Calculated properties

* ordered In0.125Al0.875N [Cm], erbium incorporated on the indium sublattice, ordered alloy: hybrid DFT (HSE06) emission width at 300 K (electron capture at charge +1) 0.56 eV
* dissociation of SiF2Br2 into SiFBr2 and F in the gas phase: PBE0-D3(BJ)//ωB97X-D3(BJ) (remark: not checked against measurements) bond dissociation energy at 0 K 6.34 eV
* the reaction CH3CHCH2* → CH3CHCH* + H* on Si-terminated tetragonal MoSi2(112): optB88-vdW//rev-vdW-DF2 (remark: the same calculation in rev-vdW-DF2 missed its lab check; the surface itself rearranges) activation barrier from the adsorbed reactant 1.25 eV, energy of the transition state relative to the gas-phase reactant -0.01 eV
* Os2LaSi2 [I4/mmm]: RPBE (remark: not checked against measurements) electron-phonon coupling constant λ 0.274, transport electron-phonon coupling constant λ_tr (along a) 0.290, transport electron-phonon coupling constant λ_tr (along c) 0.306, logarithmic average phonon energy ω_log 16.3 meV
* O on N's site in a stack of amorphous HfO2 and amorphous SiO2 between TiN(001) electrodes with 1.7 more O per nm², 4.2 Å inside the electrode from interface 1 (with the amorphous HfO2), at a site bonded to 6 Ti, 8.6×10¹³ per cm²: hybrid DFT (HSE06) (remark: one site in one model) Bader charge of the O atom -1.50 e
* IrO2 on Ir(111): detailed balance with unit sticking on RPBE//rev-vdW-DF2 (remark: the same calculation in rev-vdW-DF2 missed its lab check on binding energies) log10 of the desorption rate constant in s⁻¹ (200 °C) -14.8, log10 of the desorption rate constant in s⁻¹ (300 °C) -9.2, log10 of the desorption rate constant in s⁻¹ (400 °C) -5.3
* dissociative attachment process e + RhI4 → I⁻ + RhI3 in the gas phase: r²SCAN-D4//ωB97X-D3(BJ) (remark: not checked against measurements; a ground state's spin is unsure) thermochemical threshold energy at 0 K -1.21 eV
* a 2-atom Cu cluster on TiN(111), with a full layer of O in the places of the next N, and H on one O in three, unreacted with the surface: RPBE (remark: the same calculation in r2SCAN+rVV10 missed its lab check; an idealized termination) energy of the heaped or upright form less the flat-lying form -0.43 eV
* AlRu [Pm-3m], Ta substituting for Al at the (112) antiphase boundary, with a shift of 1/2[11-1], after sliding sideways from the ideal structure: DFT (r2SCAN) Bader charge of Ta (on the site nearest the fault plane) 1.00 e, distance from Ta to its nearest atom (on the site nearest the fault plane) 2.542 Å, Bader charge of Ta (far from the fault) 1.43 e, distance from Ta to its nearest atom (far from the fault) 2.616 Å, relaxation volume (far from the fault) 5.3 Å³
* substitutional P at the Ni site 1.7 Å below the Ni/Si-terminated NiSi(111) surface, axes b < a < c, P relaxes off the site: r²SCAN+rVV10 on rescaled rev-vdW-DF2 geometries (remark: the same calculation in rev-vdW-DF2 missed its lab check on pure metals; a host atom moved far off its site; metastable, as the impurity lies over 1 eV lower away from the site) substitution energy (P taken from gaseous PH3 minus 3/2 H2, Ni returned to ferromagnetic solid Ni) 1.65 eV, segregation energy (from the like site 4.0 Å deep, negative if this site is favored) -0.95 eV
* bare (0001)-oriented cobalt surface, ordered monolayer of the thiol C11H24OS (R-SH → RS* + ½ H2, R = 11-hydroxyundecyl): r²SCAN+rVV10 on rev-vdW-DF2 geometries (remark: this kind of calculation missed its lab check) packing density with the lowest energy per molecule (out of 3.81, 4.76 and 5.44) 5.44 molecules/nm²
* gas-phase reaction Ti(NMe2)3(OiPr) → Ti(NMe2)2(OiPr) + NMe2: PBE0-D3(BJ) (remark: not checked against measurements) bond dissociation enthalpy at 298 K 308.3 kJ/mol, reaction entropy at 298 K and 1 bar 201 J/(mol K)